Calculations on monoclinic La3Pd3Au (C2/m) with r2SCAN yield a mean Bader basin volume (La) of 22.9 Å³, a mean Bader basin volume (Pd) of 26.1 Å³ and a mean Bader basin volume (Au) of 25.3 Å³.

With r2SCAN, we obtain for AuSb2 (Pa-3) a mean Bader basin volume (Au) of 24.0 Å³ and a mean Bader basin volume (Sb) of 26.2 Å³.

Calculations on orthorhombic Zr6NbZn5 (Immm) with r2SCAN yield a mean Bader basin volume (Zr) of 16.9 Å³, a mean Bader basin volume (Nb) of 22.9 Å³ and a mean Bader basin volume (Zn) of 20.2 Å³.

Calculations on triclinic Ge13Si16P3 (P1) with r2SCAN yield a mean Bader basin volume (Ge) of 22.2 Å³, a mean Bader basin volume (Si) of 18.8 Å³ and a mean Bader basin volume (P) of 25.4 Å³.

With r²SCAN+rVV10, we obtain for monoclinic Cs2Tl2SnBr6 (C2/m) a mean Bader basin volume (Cs) of 39.0 Å³, a mean Bader basin volume (Tl) of 33.9 Å³, a mean Bader basin volume (Sn) of 23.8 Å³ and a mean Bader basin volume (Br) of 41.2 Å³.

With r²SCAN+rVV10, we obtain for trigonal CaYInBr6 (P-31c) a mean Bader basin volume (Ca) of 13.7 Å³, a mean Bader basin volume (Y) of 14.8 Å³, a mean Bader basin volume (In) of 31.7 Å³ and a mean Bader basin volume (Br) of 41.9 Å³.

Calculations on monoclinic MnCr2Te6 (C2/m) with r²SCAN+rVV10 yield a mean Bader basin volume (Mn) of 12.2 Å³, a mean Bader basin volume (Cr) of 11.9 Å³ and a mean Bader basin volume (Te) of 33.3 Å³.

With r2SCAN, we obtain for orthorhombic Gd2Ir2Cu (Immm) a mean Bader basin volume (Gd) of 17.1 Å³, a mean Bader basin volume (Ir) of 24.4 Å³ and a mean Bader basin volume (Cu) of 15.7 Å³.

Calculations on triclinic AsBr5Cl6 (P-1) with r²SCAN+rVV10 yield a mean Bader basin volume (As) of 9.8 Å³, a mean Bader basin volume (Br) of 31.3 Å³ and a mean Bader basin volume (Cl) of 29.0 Å³.

Calculations on Fe3Ni20B6 (Fm-3m) with r2SCAN yield a mean Bader basin volume (Fe) of 10.4 Å³, a mean Bader basin volume (Ni) of 10.3 Å³ and a mean Bader basin volume (B) of 7.1 Å³.

Calculations on V6Cr5Mn (Immm) with r2SCAN yield a mean Bader basin volume (V) of 11.4 Å³, a mean Bader basin volume (Cr) of 13.8 Å³ and a mean Bader basin volume (Mn) of 15.0 Å³.

With r²SCAN+rVV10, we obtain for trigonal Pa3TeI7 (P3m1) a mean Bader basin volume (Pa) of 24.4 Å³, a mean Bader basin volume (Te) of 44.4 Å³ and a mean Bader basin volume (I) of 44.9 Å³.

With r2SCAN, we obtain for orthorhombic La5PdIn2 (Pbam) a mean Bader basin volume (La) of 28.0 Å³, a mean Bader basin volume (Pd) of 34.2 Å³ and a mean Bader basin volume (In) of 40.9 Å³.

Calculations on tetragonal LaCu2InGe (P4/nmm) with r2SCAN yield a mean Bader basin volume (La) of 22.2 Å³, a mean Bader basin volume (Cu) of 16.2 Å³, a mean Bader basin volume (In) of 22.6 Å³ and a mean Bader basin volume (Ge) of 20.5 Å³.

Calculations on orthorhombic Cu2CoSiS4 (Pmn2_1) with r2SCAN yield a mean Bader basin volume (Cu) of 13.4 Å³, a mean Bader basin volume (Co) of 12.8 Å³, a mean Bader basin volume (Si) of 6.1 Å³ and a mean Bader basin volume (S) of 23.8 Å³.

With r2SCAN, we obtain for MoMn3Pt12 (P4/mmm) a mean Bader basin volume (Mo) of 12.0 Å³, a mean Bader basin volume (Mn) of 9.7 Å³ and a mean Bader basin volume (Pt) of 16.6 Å³.